Simulation summary

We ran rSCAN on monoclinic TaNbC2 (No. 12) (remark: doubtful: it includes the strain energy of another functional's geometry) and found that its ΔE_f is -0.73 eV atom⁻¹.
When trigonal HfZrNbS6 (No. 156) (+3.6% shear strain between [1-100] and [11-20]) is calculated with PBE+D3(BJ), the density of electronic states g(E) within roughly 0.2 eV on either side of the Fermi level is 0.291 states/eV per atom, the E_strain is 4.911 meV atom⁻¹ and the shearing stress (τ) is 2.142 GPa.
When tetragonal Sr2ZrSnO6 (No. 83) (+1% biaxial strain in the (110) plane) is calculated with DFT-PBE, the electron effective mass m* is 0.45 m_0.
We ran PBE+U on hexagonal MnHgO2 (No. 194) and found that its length of lattice vector a is 3.001 Å and its unit cell dimension c is 29.81 Å.
We ran SevenNet-0 (machine-learned potential) on Pb2ZrSnO6 (P4/mmm) and found that its isotropic shear modulus μ (Hill approximation) is 74.26 GPa, its Young's modulus (Voigt–Reuss–Hill average) is 192.1 GPa, its C11 is 251.2 GPa, its C12 is 127.7 GPa, its C13 is 89.16 GPa and its C33 is 282.6 GPa.
We ran hybrid DFT (HSE06) on trigonal Ga2AlP2As (No. 156) and found that its calculated min. direct gap is 2.058 eV.
In the lab, Al (fcc, Fm-3m) shows a bulk modulus of 72.2 GPa (298 K). When hcp Al (P63/mmc) (started as hcp) is calculated with PET-MAD-S 1.6 (machine-learned potential), the bulk modulus B_0 is 86 GPa.
We ran RPBE on alpha-LiIO3 and found that its calculated min. direct gap is 3.535 eV.